gas-phase dipolar dissociation e⁻ + Ga(AsH₃) → AsH₃⁺ + Ga⁻ + e⁻; r²SCAN-D4//ωB97X-D3(BJ) (remark: not checked against measurements; an atom's spin-orbit lowering may be too small); 0 K thermochemical limit for the reaction: 9.57 eV
the gas-phase dissociative electron attachment e⁻ + OsH2 → OsH + H⁻; PBE0-D3(BJ)//ωB97X-D3(BJ) (remark: not checked against measurements); 0 K thermochemical limit for the reaction: 2.27 eV
gas-phase dissociative electron attachment e⁻ + EtPO3H2 → CH3CH2PO2OH⁻ + H, parent molecule: ethylphosphonic acid; PBE0-D3(BJ)//ωB97X-D3(BJ) (remark: not checked against measurements); 0 K thermochemical limit for the reaction: 0.86 eV
the gas-phase dissociative ionization e⁻ + MoCl4(NEtMe) → MoCl4 + NEtMe⁺ (rearranged) + 2 e⁻; ωB97M-V//ωB97X-D3(BJ) (remark: not checked against measurements); 0 K thermochemical limit for the reaction: 6.90 eV
gas-phase ion-pair formation e⁻ + CoCl2(PMe3) → CoCl(PMe3)⁺ + Cl⁻ + e⁻; B2GP-PLYP-D3(BJ)//ωB97X-D3(BJ) (remark: not checked against measurements); 0 K thermochemical limit for the reaction: 7.00 eV
gas-phase dissociative ionization e⁻ + AlMeI → AlI + CH3⁺ + 2 e⁻; ωB97M-V//ωB97X-D3(BJ) (remark: not checked against measurements); 0 K thermochemical limit for the reaction: 11.14 eV
gas-phase dissociative electron attachment e⁻ + GaMe2(nBu) → GaMe(nBu) + CH3⁻; B2GP-PLYP-D3(BJ)//ωB97X-D3(BJ) (remark: not checked against measurements); 0 K thermochemical limit for the reaction: 3.23 eV
the gas-phase dissociative ionization e⁻ + BMe3(PH3) → BMe2(PH3)⁺ + CH3 + 2 e⁻; ωB97M-V//ωB97X-D3(BJ) (remark: not checked against measurements); 0 K thermochemical limit for the reaction: 9.06 eV
e + TaCl₄(OSiH₃) → SiH₃O + TaCl₄+ + 2e (dissociative ionization, gas phase); ωB97M-V//ωB97X-D3(BJ) (remark: not checked against measurements); 0 K thermochemical limit for the reaction: 11.88 eV
F⁻ production by DEA to gas-phase TaF₅(OH₂) with TaF₄(OH₂) as the neutral fragment; B2GP-PLYP-D3(BJ)//ωB97X-D3(BJ) (remark: not checked against measurements); 0 K thermochemical limit for the reaction: 2.94 eV
the gas-phase dissociative electron attachment e⁻ + ZrCl3(NHtBu) → ZrCl2(NHtBu) + Cl⁻; B2GP-PLYP-D3(BJ)//ωB97X-D3(BJ) (remark: not checked against measurements); 0 K thermochemical limit for the reaction: 1.57 eV
gas-phase dissociative ionization e⁻ + ZnMe2(SMe2) → ZnMe2 + Me2S⁺ + 2 e⁻; B2GP-PLYP-D3(BJ)//ωB97X-D3(BJ) (remark: not checked against measurements); 0 K thermochemical limit for the reaction: 8.75 eV